Q: What does r2SCAN+rVV10 on rescaled r2SCAN geometries give for N_{i} in trigonal intermetallic Ni2Al3 (P-3m1) (ground-state site, N source: NH3, by-product: H2) (remark: not checked against measurements; the lowest interstitial has a host atom off its site, which may take a high barrier to reach; in the undisturbed crystal it would dissolve less, bind to vacancies more strongly and perhaps move faster)?
A: The E_sol (no ZPE) is 1.52 eV and the solution energy including r2SCAN zero-point energy is 1.09 eV.